Computed values

According to r²SCAN+rVV10 with HSE06 band edges, orthorhombic SrBi2Ta2O9(100) covered by orthorhombic Sb2Se3(100) has a hole barrier from the film into the substrate of 2.00 eV and an electron barrier from the substrate into the film of -0.396 eV. According to r²SCAN+rVV10 with HSE06 band edges, hexagonal MoTe2(0001) covered by antifluorite Na2Te(111) has a hole barrier from the film into the substrate of 0.104 eV and an electron barrier from the substrate into the film of 1.62 eV. According to r²SCAN+rVV10 with HSE06 band edges, orthorhombic SrHfO3(010) covered by tetragonal SnF4(001) has a hole barrier from the film into the substrate of -4.25 eV and an electron barrier from the substrate into the film of -4.44 eV. At the r²SCAN+rVV10 with HSE06 band edges level, rhombohedral Ga2O3(01-12) covered by α-GaF3(01-12) shows a hole barrier from the film into the substrate of -2.10 eV and an electron barrier from the substrate into the film of 1.03 eV. According to r²SCAN+rVV10 with HSE06 band edges, rhombohedral Sb2Te3(0001) covered by monoclinic MgGeO3(110) has a hole barrier from the film into the substrate of -3.29 eV and an electron barrier from the substrate into the film of 1.08 eV. At the r²SCAN+rVV10 with HSE06 band edges level, tetragonal GeO2(110) covered by orthorhombic Zn2SnO4(001) [spinel (100)] shows a hole barrier from the film into the substrate of 0.846 eV and an electron barrier from the substrate into the film of -0.0883 eV. According to r²SCAN+rVV10 with HSE06 band edges, orthorhombic YF3(101) covered by hexagonal CdSe(11-20) has a hole barrier from the film into the substrate of 5.12 eV and an electron barrier from the substrate into the film of -3.74 eV. According to r²SCAN+rVV10 with HSE06 band edges, cubic InSb(100) covered by chalcopyrite MgGeP2(110) has a hole barrier from the film into the substrate of -0.847 eV and an electron barrier from the substrate into the film of 1.15 eV. At the r²SCAN+rVV10 with HSE06 band edges level, R-3m B(01-12) on I4/mmm Sr4P2O(001) shows a hole barrier from the film into the substrate of 0.521 eV and an electron barrier from the substrate into the film of 0.668 eV. According to r²SCAN+rVV10 with HSE06 band edges, Fm-3m CeO2(110) on Fm-3m Rb2Se(110) has a hole barrier from the film into the substrate of -1.54 eV and an electron barrier from the substrate into the film of -0.696 eV. According to r²SCAN+rVV10 with HSE06 band edges, cubic Ge(100) covered by mullite-type Bi2Al4O9(001), lattice match 3 has a hole barrier from the film into the substrate of -2.75 eV and an electron barrier from the substrate into the film of 0.442 eV. At the r²SCAN+rVV10 with HSE06 band edges level, cubic CdTe(110) covered by tetragonal Cu2S(100) shows a hole barrier from the film into the substrate of -0.0270 eV and an electron barrier from the substrate into the film of -0.00133 eV. According to r²SCAN+rVV10 with HSE06 band edges, tetragonal Zn3P2(100) covered by cubic BaZrO3(110), lattice match 2 has a hole barrier from the film into the substrate of -3.37 eV and an electron barrier from the substrate into the film of 0.139 eV. At the r²SCAN+rVV10 with HSE06 band edges level, hexagonal MoSe2(0001) covered by cubic CdSe(111)A shows a hole barrier from the film into the substrate of -0.866 eV and an electron barrier from the substrate into the film of -0.877 eV. At the r²SCAN+rVV10 with HSE06 band edges level, P63/mmc MoSe2(0001) on Cmc21 Ag2GeS3(010) shows a hole barrier from the film into the substrate of 0.706 eV and an electron barrier from the substrate into the film of 0.486 eV. According to r²SCAN+rVV10 with HSE06 band edges, t-HfO2(001) covered by hexagonal AlN(10-10), lattice match 4 has a hole barrier from the film into the substrate of 1.99 eV and an electron barrier from the substrate into the film of 1.33 eV. At the r²SCAN+rVV10 with HSE06 band edges level, rhombohedral Al2O3(0001) covered by rhombohedral Cs2O(0001) shows a hole barrier from the film into the substrate of 4.43 eV and an electron barrier from the substrate into the film of -1.50 eV. According to r²SCAN+rVV10 with HSE06 band edges, cubic PbTe(100) covered by hexagonal CdSe(11-20) has a hole barrier from the film into the substrate of -1.02 eV and an electron barrier from the substrate into the film of 0.0517 eV. According to r²SCAN+rVV10 with HSE06 band edges, trigonal SiO2(10-11) covered by cubic OsSi(110), lattice match 2 has a hole barrier from the film into the substrate of 4.53 eV and an electron barrier from the substrate into the film of -2.54 eV. At the r²SCAN+rVV10 with HSE06 band edges level, P63/mmc MoTe2(0001) on R-3m RbLuS2(0001) shows a hole barrier from the film into the substrate of -0.599 eV and an electron barrier from the substrate into the film of -2.62 eV. According to r²SCAN+rVV10 with HSE06 band edges, F-43m CdS(100) on F-43m GaAs(100), fit 2 has a hole barrier from the film into the substrate of -1.19 eV and an electron barrier from the substrate into the film of -0.389 eV. According to r²SCAN+rVV10 with HSE06 band edges, monoclinic BiSe2(100) covered by cubic BaZrO3(100) has a hole barrier from the film into the substrate of -1.83 eV and an electron barrier from the substrate into the film of 1.90 eV. According to r²SCAN+rVV10 with HSE06 band edges, cubic BeS(110) covered by monoclinic InNbO4(010) has a hole barrier from the film into the substrate of -2.55 eV and an electron barrier from the substrate into the film of -1.76 eV. According to r²SCAN+rVV10 with HSE06 band edges, tetragonal Cs2HgO2(001) covered by cubic SrS(100) has a hole barrier from the film into the substrate of 1.65 eV and an electron barrier from the substrate into the film of 1.66 eV. At the r²SCAN+rVV10 with HSE06 band edges level, C2/c BiO2(100) on P63mc ZnO(11-20) shows a hole barrier from the film into the substrate of -0.638 eV and an electron barrier from the substrate into the film of -0.850 eV. At the r²SCAN+rVV10 with HSE06 band edges level, hexagonal InN(10-10) covered by cubic ZnGa2O4(111), lattice match 2 shows a hole barrier from the film into the substrate of -1.97 eV and an electron barrier from the substrate into the film of 1.77 eV. According to r²SCAN+rVV10 with HSE06 band edges, Fd-3m Lu2Ti2O7(100) on R-3c Al2O3(01-12) has a hole barrier from the film into the substrate of -0.579 eV and an electron barrier from the substrate into the film of -4.50 eV. According to r²SCAN+rVV10 with HSE06 band edges, Pnma SrH2(011) on I-42d CuGaSe2(101) has a hole barrier from the film into the substrate of -1.55 eV and an electron barrier from the substrate into the film of 1.30 eV. At the r²SCAN+rVV10 with HSE06 band edges level, tetragonal PdSe(100) covered by InSe(0001) [P-6m2] shows a hole barrier from the film into the substrate of -0.0215 eV and an electron barrier from the substrate into the film of 0.172 eV. According to r²SCAN+rVV10 with HSE06 band edges, tetragonal CdZnTe2(112) [zincblende (110)] covered by cubic Y2O3(110) has a hole barrier from the film into the substrate of -2.34 eV and an electron barrier from the substrate into the film of 1.81 eV. According to r²SCAN+rVV10 with HSE06 band edges, rhombohedral Bi2Te2Se(0001) covered by orthorhombic Ag5SbS4(110) has a hole barrier from the film into the substrate of -0.562 eV and an electron barrier from the substrate into the film of 0.621 eV. At the r²SCAN+rVV10 with HSE06 band edges level, P4/nmm LiOH(001) on Pnma Sr2Ge(100) shows a hole barrier from the film into the substrate of -5.34 eV and an electron barrier from the substrate into the film of 0.0595 eV.